When the Cr-Ir compound CrIr<sub>2</sub> (space group C2/m) is calculated with BEEF-vdW, the density of electronic states g(E) within roughly 0.2 eV on either side of the Fermi level is 1.009 states/eV per atom. When NbW<sub>2</sub>S<sub>5</sub>Te (space group Cm) (-1.5% biaxial strain parallel to (010)) is calculated with rev-vdW-DF2, the density of electronic states g(E) within roughly 0.2 eV on either side of the Fermi level is 0.397 states/eV per atom, the energy relative to the unstrained structure is 3.853 meV atom⁻¹ and the half-trace of the in-plane stress tensor (compression negative) is -1.983 GPa. When the Ag-Cu-Zn compound AgCu<sub>3</sub>Zn<sub>4</sub> (space group P4/mmm) (+1.5% [001] uniaxial strain) is calculated with DFT (r2SCAN), the density of electronic states g(E) within roughly 0.2 eV on either side of the Fermi level is 0.244 states/eV per atom. When the lead tin selenide Pb<sub>3</sub>Sn<sub>2</sub>Se<sub>5</sub> (space group I4/mmm) is calculated with hybrid DFT (HSE06) (remark: doubtful: the gap is so narrow that the bands may be crossed or inverted), the calculated E<sub>g</sub>^dir is 0.137 eV.